Computed values

La₅Ge₃C (No. 193) | r²SCAN | crystallographic density Dx 6.23 g cm⁻³ | signed distance to the hull of all other phases (positive above) 91 meV/atom | E_coh 5.05 eV atom⁻¹ | DOS(EF) 0.96 per eV per atom
Li₂GdAlS₄ (No. 121) | r²SCAN | ΔEf -1.68 eV atom⁻¹
TaRe₂B₆ (No. 166), NSP calculation | r²SCAN | average volume per atom 9.3 Å³/atom
BaZnSn2Se6 (P1) | HSEsol | ΔEf -0.86 eV atom⁻¹